First-principles data

HfSe2 (hafnium diselenide), Te dopant on a Se site in a sheet, 1 in 32
functional: vdW-DF3-opt1
ionisation energy: 5.7 eV

(110) B1 strontium sulfide surface, 8.4 Å film
functional: TASK
ionisation energy: 4.2 eV